GGA-PBEsol run on rhombohedral AlAsSZn (space group R3m, no. 160) finished: calculated smallest direct gap = 1.183 eV
HISS+SOC run on monoclinic NaRbS2Zn (space group C2/c, no. 15) finished: calculated smallest direct gap = 3.866 eV, hole mass (harmonic mean over directions) = 1.008 m_e
HSE run on LiYF4 (space group I41/a), (001) surface, 5.3 Å film finished: calculated smallest direct gap = 8.934 eV; vs experiment: bulk LiYF4 (I41/a): optical gap = 10.5 eV (host band transition energy)
HSE run on tetragonal GeNSc3 (space group P4/mbm, no. 127), (101)-oriented surface, t_film = 3.5 Å finished: calculated smallest direct gap = 0.440 eV
r²SCAN run on trigonal Al2AsGa2P3 (space group P3m1, no. 156) finished: calculated smallest direct gap = 1.825 eV
GGA-PBEsol run on chalcopyrite As2BeGe, (110)-oriented surface, t_film = 15.3 Å finished: calculated smallest direct gap = 0.826 eV
HSE run on trigonal Br6GeRbSb (space group P312, no. 149), (11-20)-oriented surface, t_film = 10.8 Å finished: calculated smallest direct gap = 3.073 eV
HISS run on RbScO2, (110) film, about 10 Å thick (on the ordered crystal's own axes), with Cs for the outermost Rb finished: calculated smallest direct gap = 4.383 eV
HISS run on monoclinic Bi2Mg2Sr (space group C2/m, no. 12), (110)-oriented surface, t_film = 9.0 Å finished: calculated smallest direct gap = 1.400 eV
sX-LDA run on orthorhombic Ba5Sb4 (space group Cmce, no. 64), (001)-oriented surface, t_film = 18.0 Å finished: calculated smallest direct gap = 0.779 eV
HSE run on orthorhombic OS2Sb2 (space group Cmc21, no. 36), (110)-oriented surface, t_film = 11.1 Å finished: calculated smallest direct gap = 2.252 eV
GGA-PBEsol run on trigonal BGaN2 (space group P3m1, no. 156), (11-20)-oriented surface, t_film = 8.6 Å finished: calculated smallest direct gap = 2.136 eV
vdW-DF-C09 run on monoclinic Hf3S2Se6Ti (space group C2, no. 5) finished: calculated smallest direct gap = 0.309 eV
r²SCAN run on tetragonal Cl2Cs2F2Pb (space group I4/mmm, no. 139), (100)-oriented surface, t_film = 12.2 Å finished: calculated smallest direct gap = 3.878 eV
HSE06+D3 run on triclinic AsNbO4 (space group P-1, no. 2), free-standing 2D crystal, 2-layer finished: calculated smallest direct gap = 4.308 eV
HSE run on monoclinic Pb3S4Sn (space group P21/m, no. 11), (010)-oriented surface, t_film = 4.1 Å finished: calculated smallest direct gap = 2.331 eV
HSE12s run on trigonal GeO6SrTe (space group P312, no. 149), (11-20)-oriented surface, t_film = 7.6 Å finished: calculated smallest direct gap = 3.775 eV
HISS run on tetragonal As2CaY2 (space group P4/mbm, no. 127), (101)-oriented surface, t_film = 10.5 Å finished: calculated smallest direct gap = 0.225 eV
TPSS run on trigonal Bi2Ge2S5 (space group P-3m1, no. 164) finished: calculated smallest direct gap = 0.674 eV
GGA-PBEsol run on rhombohedral Lu2Te3 (space group R-3, no. 148), (11-20)-oriented surface, t_film = 7.3 Å finished: calculated smallest direct gap = 1.088 eV
HSE run on trigonal AsCaMg2Sb (space group P3m1, no. 156), (11-20)-oriented surface, t_film = 9.0 Å finished: calculated smallest direct gap = 1.742 eV
HSE run on Tl2S2Te (space group Cmc21), (110) surface, 5.9 Å film finished: calculated smallest direct gap = 2.235 eV
r²SCAN+D3(BJ) run on Bi2In3SbTe9 (space group Cm), sheet, 2 layers finished: calculated smallest direct gap = 0.694 eV
HISS run on rhombohedral Cd2HgSe5Zn2 (space group R3m, no. 160) finished: calculated smallest direct gap = 1.416 eV, hole mass (harmonic mean over directions) = 0.304 m_e
HISS run on monoclinic BeLiN (space group P21/c, no. 14), (001)-oriented surface, t_film = 9.4 Å finished: calculated smallest direct gap = 3.350 eV
HISS+SOC run on BaLaAgS3 (space group P21/m) finished: calculated smallest direct gap = 2.688 eV
HISS run on monoclinic O4WZn (space group P21/c, no. 14), (010)-oriented surface, t_film = 4.7 Å finished: calculated smallest direct gap = 5.316 eV
rVV10 run on monoclinic SSb6Se3Te5 (space group Cm, no. 8), free-standing 2D crystal, 1 layer thick finished: calculated smallest direct gap = 0.861 eV
HSE run on triclinic Br3CsIn (space group P-1, no. 2) finished: calculated smallest direct gap = 3.723 eV
LDA run on tetragonal AsSSc (space group P4/nmm, no. 129), (100)-oriented surface, t_film = 7.3 Å finished: calculated smallest direct gap = 0.498 eV
HSE06+D3 run on Hf2ZrTiSe8 (space group C2/m), sheet, 3 layers finished: calculated smallest direct gap = 0.772 eV
HSEsol run on RbInPo (space group Cmcm), (001) surface, 8.3 Å film finished: calculated smallest direct gap = 1.236 eV